Simulation summary

[hybrid DFT (HSE06)] (010) CuZn(OH)3Cl surface [P2_1/m, monoclinic], terminated by a half-occupied layer of H over a half-occupied layer of O, a half-occupied layer of Cu, a half-occupied layer of O, a half-occupied layer of H and ZnOHCl, from the bulk band edges: electron affinity = 3.2 eV
[hybrid DFT (HSE06)] (100) wurtz-stannite AgCd2GaSe4 surface, terminated by AgGaSe2 over Se, from the bulk band edges: electron affinity = 4.6 eV
[r2SCAN+U] (131) Na3Mn2SbO6 surface [C2/m, monoclinic], terminated by O over Na3Mn2SbO4, from the bulk band edges: electron affinity = 2.2 eV
[hybrid DFT (HSE06)] SrLuCuSe3 [Cmcm], (001) surface, ending in half a plane of SrCuSe over Se, from the bulk band edges: electron affinity = 3.3 eV
[DFT (r2SCAN)] Cu2ZnSiTeSe3 [Cm], (110) surface, ending in half a plane of Zn over Te, from the bulk band edges: electron affinity = 3.8 eV
[hybrid DFT (HSE06)] (101) sillimanite-type LiZn(SO4)F surface, terminated by a half-occupied layer of Li over F, from the bulk band edges: electron affinity = 1.0 eV
[DFT (r2SCAN)] (100) monoclinic La2Ti2O7 surface, terminated by TiO2 over TiO, from the bulk band edges: electron affinity = 2.9 eV
[DFT (r2SCAN)] (0001) rhombohedral BaBiO3 surface, terminated by a half-occupied layer of Bi over BaO3, from the bulk band edges: electron affinity = 3.1 eV